First-principles data

cubic BaCa₃Mg in #221 was studied in DFT (r2SCAN), where its DOS(E_F) equals 0.98 per eV per atom. Within DFT (r2SCAN), triclinic ScZr₃Nb in #2 is found to have a DOS(E_F) of 0.93 per eV per atom. Within DFT (r2SCAN), CaCo6Ga6 in Immm is found to have a DOS(E_F) of 0.42 per eV per atom. Within DFT (r2SCAN), trigonal YGaGe in #156 is found to have a DOS(E_F) of 0.13 per eV per atom. tetragonal Ru₂HfIn in #123 was studied in DFT (r2SCAN), where its DOS(E_F) equals 0.50 per eV per atom. Within DFT (r2SCAN), tetragonal PtO (platinum(II) oxide) in #131 is found to have a DOS(E_F) of 0.12 per eV per atom. Within DFT (r2SCAN), Ba2HfTaS6 in R-3m is found to have a DOS(E_F) of 0.091 per eV per atom. Within DFT (r2SCAN), rhombohedral CaPd₂Al in #166 is found to have a DOS(E_F) of 0.42 per eV per atom. Within DFT (r2SCAN), orthorhombic Co₅Cu in #38 is found to have a DOS(E_F) of 0.68 per eV per atom. hafnium tin carbide MAX phase was studied in DFT (r2SCAN), where its DOS(E_F) equals 0.37 per eV per atom. Within DFT (r2SCAN), orthorhombic CuAuZn₃ in #63 is found to have a DOS(E_F) of 0.23 per eV per atom. Within DFT (r2SCAN), orthorhombic ZrNiIn₂ in #63 is found to have a DOS(E_F) of 0.43 per eV per atom.